{"compound": "germanium (Ge)", "system": "substitutional Sb dopant (SbGe), charge +1", "method": "PBEsol", "distance from Sb to Ge (the 4 nearest Ge) [Å]": 2.64}